First-principles data

r2SCAN+rVV10 predicts that the reaction [C2H3O2]* + CoCp(CO)2 → [C2H3O2]Co(C5H5)(CO)* + CO (CoCp(CO)2 = dicarbonyl(cyclopentadienyl)cobalt) at a full inhibitor layer of acetic acid (bound by AcOH + OH* → C2H3O2* + H2O; 0.7 per nm²) on SiOCH, modeled as methylated amorphous SiO2 with 2.8 Si-CH3 and 1.4 OH per nm² (1.45 nm² surface unit cell) (remark: one patch of a glass that a learned potential made; the slab may have a lower form) has a Co–O distance between the reacting atoms in the transition state of 2.02 Å and a Co–C distance between the reacting atoms in the transition state of 2.47 Å.